First-principles data

* fcc metallic silver, gallium-vacancy pair (GaAg–VAg), in the lowest form on its migration path: r2SCAN (remark: the same calculation in PBEsol missed its lab check) minimum principal component of the elastic dipole tensor (positive = expansive) -4.9 eV, intermediate principal elastic dipole component (sign convention: positive = expansive) -4.8 eV, maximum eigenvalue of the elastic dipole tensor P_ij (positive = expansive) -4.2 eV
* zincblende gallium monoarsenide, tellurium-vacancy pair (TeAs–VGa), in its lowest form at each charge: r2SCAN minimum principal component of the elastic dipole tensor, charge state -2, Fermi level at the valence band maximum (positive for expansion) -3.4 eV, intermediate principal double-force moment of the defect (elastic dipole, positive = expansive), charge -2, Fermi level at the top of the valence band -1.6 eV, P_max(q = -2, E_F = E_VBM), largest eigenvalue of the elastic dipole tensor (positive = expansion) -1.6 eV
* diamond-cubic Ge [Fd-3m], Ga on Ge's site next to Sb on Ge's site, in its lowest form at each charge: DD-r2SCAN lowest eigenvalue of the elastic dipole tensor in charge state 0 (positive for lattice expansion) 5.2 eV, intermediate eigenvalue of the elastic dipole tensor in charge state 0 (positive for lattice expansion) 5.5 eV, elastic dipole tensor, max. principal value (q = 0, > 0 for expansion) 5.5 eV
* zircon (ZrSiO4), phosphorus-yttrium pair (PSi–YZr), in its lowest form at each charge: HSE06 (remark: the pair may not be bound; not checked against measurements) minimum principal component of the elastic dipole tensor, charge state -2, Fermi level at the valence band maximum (positive for expansion) 16.8 eV, intermediate principal double-force moment of the defect (elastic dipole, positive = expansive), charge -2, Fermi level at the top of the valence band 18.7 eV, P_max(q = -2, E_F = E_VBM), largest eigenvalue of the elastic dipole tensor (positive = expansion) 27.9 eV
* quartz (silicon(IV) oxide) [P3_221], aluminum-potassium pair (Al_Si–K_i), in its lowest form at each charge: HSE06 (remark: the supercell may bias an open shell's anisotropy; depends on the cell's size; not checked against measurements) minimum principal component of the elastic dipole tensor, charge state +1, Fermi level at the valence band maximum (positive for expansion) 0.2 eV, intermediate principal double-force moment of the defect (elastic dipole, positive = expansive), charge +1, Fermi level at the top of the valence band 8.3 eV, P_max(q = +1, E_F = E_VBM), largest eigenvalue of the elastic dipole tensor (positive = expansion) 15.7 eV
* 4H-carborundum [P6_3mc], carbon-nitrogen pair (CSi–NC), in its lowest form at each charge: r2SCAN (remark: not checked against measurements) lowest eigenvalue of the elastic dipole tensor in charge state 0 (positive for lattice expansion) -19.0 eV, intermediate eigenvalue of the elastic dipole tensor in charge state 0 (positive for lattice expansion) -17.0 eV, elastic dipole tensor, max. principal value (q = 0, > 0 for expansion) 4.7 eV
* α-Al2O3 [R-3c], Zr on Al's site next to interstitial H, in its lowest form at each charge: DD-r2SCAN (remark: the pair may not be bound; not checked against measurements) minimum principal component of the elastic dipole tensor, charge state +2, Fermi level at the valence band maximum (positive for expansion) 15.0 eV, intermediate principal double-force moment of the defect (elastic dipole, positive = expansive), charge +2, Fermi level at the top of the valence band 23.4 eV, P_max(q = +2, E_F = E_VBM), largest eigenvalue of the elastic dipole tensor (positive = expansion) 44.7 eV
* monoclinic hafnium dioxide [P2_1/c], magnesium-tungsten pair (MgHf–WHf), in its lowest form at each charge: r2SCAN (remark: the supercell may bias an open shell's anisotropy; not checked against measurements) minimum principal component of the elastic dipole tensor, charge state -1, Fermi level at the valence band maximum (positive for expansion) -9.6 eV, intermediate principal double-force moment of the defect (elastic dipole, positive = expansive), charge -1, Fermi level at the top of the valence band -4.6 eV, P_max(q = -1, E_F = E_VBM), largest eigenvalue of the elastic dipole tensor (positive = expansion) -2.5 eV